Simulation summary

Compound; Space group; Method; Remark; Result
Fe2Ga3; P-3m1; HSE06; doubtful: it includes the strain energy of another functional's geometry; heat of formation -0.04 eV atom⁻¹
PtIn3; I4/mmm; HSE06; -; atomic volume 21.0 Å^3/atom
NiPdSn₈; C222, orthorhombic; r2SCAN; -; "length of lattice vector a 6.374 Å; unit cell dimension b 11.57 Å; cell parameter along the c axis 6.369 Å; crystal density 7.881 g/cm³; average nearest-neighbor distance ⟨dNN⟩ 2.721 Å"
Fe₂MnTi₃; P4/mmm, tetragonal; PBEsol; -; bulk modulus B 205 GPa
Al₈MoNiTa₂; P3m1, trigonal; PET-OMat-S (machine-learned potential); -; frequency of the lowest Γ-point optical mode (negative values denote imaginary frequencies) 92.47 cm-1
MoO₂; R3m, rhombohedral; vdW-DF-cx; -; "Hill shear modulus 56.05 GPa; Young's modulus E in the Hill approximation 142.1 GPa; c11 495.0 GPa; c12 177.2 GPa; c13 11.56 GPa"
SrLaRu2Ge2; P4mm; PBEsol; -; heat of formation -0.58 eV atom⁻¹
Pb₄S₂Se₃Zn; R-3m, rhombohedral; HSE06; -; "calculated minimum vertical band gap 0.709 eV; hole effective mass (harmonic mean over directions) 0.150 m_e"